According to ωB97X-D3(BJ), the precursor complex in the gas-phase ligand metathesis of TaH2I3 with BH3 giving TaH3I2 and BH2I (singlet) has a Mayer bond order for the additional inter-reactant H-B bond of 0.66 and a net Hirshfeld charge on the first reactant moiety of 0.06 e.